According to r²SCAN+rVV10 with HSE06 band edges, interstitial F in RhSF [P3m1] (in the growth that favours it most) has a defect formation energy at the valence band maximum (q = +1) of 0.26 eV, a defect formation energy at the valence band maximum (q = 0) of 1.78 eV and a defect formation energy at the valence band maximum (q = -1) of 2.59 eV.
At the r²SCAN with HSE06 band edges level, Mg on the Cu site (Mg_Cu) in Cu2BeSiS4 [No. 121] (in the growth that favours it most) shows a defect formation energy at the valence band maximum (q = +1) of 0.19 eV and a defect formation energy at the valence band maximum (q = -1) of 4.71 eV.